Simulation summary

With B3LYP-D4/C-PCM, we obtain for the first transition state in the aqueous cleavage of the Si-Si bond of Si(SiH3)(OH)2-SiH3 (a cluster model of silicon) by HF with acetic acid (3 further explicit waters, etchant at 1 mol/L, its parts already together, associative path; at this point: Si-F forms) a Si-Si distance (bond to the leaving group) of 2.340 Å, a magnitude of the imaginary frequency of 60 cm-1, a Si-F distance (forming bond) of 2.241 Å and an angle between the forming bond and the bond to the leaving group of 77 degrees.

With B3LYP-D4/C-PCM, we obtain for the third transition state in the aqueous oxidation of the Si-Si bond of Si(OH)3-SiH3 (a cluster model of silicon) by H2O2 (2 further explicit waters, etchant at 1 mol/L, multistep oxidation; at this point: Si-O forms, Si-Si breaks, O-O breaks and H transfer) a Si-Si distance (bond to the leaving group) of 2.462 Å and a magnitude of the imaginary frequency of 442 cm-1.

With B3LYP-D4/C-PCM, we obtain for the second intermediate in the aqueous cleavage of the Si-Si bond of SiF-Si under the dimer of a nine-atom cage cut from Si(100) and capped with H (a cluster model of silicon) by HF2⁻ (3 further explicit waters, etchant at 1 mol/L, associative path; at this point: with the bond broken and a new group on the center) a Si-Si distance (bond to the leaving group) of 3.839 Å.

Calculations on the first transition state in the aqueous oxidation of the Si-Si bond of SiH2(OH)-SiH2SiH3 (a cluster model of silicon) by peracetic acid (3 further explicit waters, etchant at 1 mol/L, multistep oxidation; at this point: Si-O forms and 3 H transfers) with B3LYP-D4/C-PCM yield a Si-Si distance (bond to the leaving group) of 2.349 Å, a magnitude of the imaginary frequency of 568 cm-1, a Si-O distance (forming bond) of 2.049 Å and an angle between the forming bond and the bond to the leaving group of 86 degrees.

Calculations on the third transition state in the aqueous oxidation of the Si-Si bond of Si(OSiH3)(SiH3)2-SiH3 (a cluster model of silicon under its native oxide) by HO2⁻ (3 further explicit waters, etchant at 1 mol/L, multistep oxidation; at this point: Si-O forms, Si-Si breaks and O-O breaks) with B3LYP-D4/C-PCM yield a Si-Si distance (bond to the leaving group) of 2.503 Å and a magnitude of the imaginary frequency of 334 cm-1.

Calculations on the third transition state in the aqueous cleavage of the Si-Si bond of Si(OH)3-SiH3 (a cluster model of silicon) by F⁻ (2 further explicit waters, etchant at 1 mol/L, associative path; at this point: H transfer) with B3LYP-D4/C-PCM yield a Si-Si distance (bond to the leaving group) of 4.041 Å and a magnitude of the imaginary frequency of 795 cm-1.

With B3LYP-D4/C-PCM, we obtain for the third intermediate in the aqueous cleavage of the Si-Si bond of SiH3-SiH3 (a cluster model of silicon) by HF2⁻ (3 further explicit waters, etchant at 1 mol/L, associative path; at this point: with the bond broken and a new group on the center) a Si-Si distance (bond to the leaving group) of 4.410 Å.

With B3LYP-D4/C-PCM, we obtain for the second transition state in the aqueous cleavage of the Si-Si bond of SiH2(OH)-Si(SiH3)3 (a cluster model of silicon) by water (3 further explicit waters, in pure water, direct path with no adduct; at this point: H transfer) a Si-Si distance (bond to the leaving group) of 4.480 Å and a magnitude of the imaginary frequency of 628 cm-1.

Calculations on the first transition state in the aqueous cleavage of the Si-Si bond of Si(SiH3)F2-SiH3 (a cluster model of silicon) by HF with H3O⁺ (3 further explicit waters, etchant at 1 mol/L, its parts already together, associative path; at this point: Si-F forms and H transfer) with B3LYP-D4/C-PCM yield a Si-Si distance (bond to the leaving group) of 2.343 Å, a magnitude of the imaginary frequency of 153 cm-1, a Si-F distance (forming bond) of 2.280 Å and an angle between the forming bond and the bond to the leaving group of 78 degrees.

Calculations on the first transition state in the aqueous cleavage of the Si-Si bond of SiH2(OH)-SiH3 (a cluster model of silicon) by HF2⁻ (3 further explicit waters, etchant at 1 mol/L, associative path; at this point: Si-F forms) with B3LYP-D4/C-PCM yield a Si-Si distance (bond to the leaving group) of 2.343 Å, a magnitude of the imaginary frequency of 79 cm-1, a Si-F distance (forming bond) of 2.253 Å and an angle between the forming bond and the bond to the leaving group of 76 degrees.

With B3LYP-D4/C-PCM, we obtain for the second transition state in the aqueous cleavage of the Si-Si bond of Si(SiH3)2(OH)-SiH3 (a cluster model of silicon) by HF with H3O⁺ (3 further explicit waters, etchant at 1 mol/L, its parts already together, associative path; at this point: Si-Si breaks and 2 H transfers) a Si-Si distance (bond to the leaving group) of 3.696 Å and a magnitude of the imaginary frequency of 48 cm-1.

Calculations on gaseous Si(SiCl3)Cl⁺ (doublet, cation of: chloro(trichlorosilyl)silicon) with ωB97X-D3(BJ) yield a Si-Si distance of 2.458 Å, a Si-Cl distance (center to ligand) of 1.976 Å and a Cl-Si-Si angle (at the central atom) of 109 degrees.